Computed values

h-BN, boron antisite on the nitrogen site adjacent to a nitrogen vacancy defect, at the measured lattice, charge 0, spin 1/2, about Cs symmetry, nucleus: B with 3 B at 1.58 to 1.63 Å, part of the defect and with the most spin
functional: HSE
quadrupole coupling eQVzz/h of ¹¹B: 4.60 MHz
field-gradient asymmetry η: 0.36
net spin on the atom (in its Voronoi cell): 0.386 electrons
net s spin on the atom (in its PAW sphere): 0.007 electrons
net p spin on the atom (in its PAW sphere): 0.171 electrons